DFT results

Ge2Te3 [R-3m] was studied in r2SCAN+D4, where its shear modulus equals 8 GPa and its Young's modulus E equals 21 GPa.
NbMoB [#63] was studied in GGA-PBEsol, where its shear modulus equals 160 GPa and its Young's modulus E equals 402 GPa.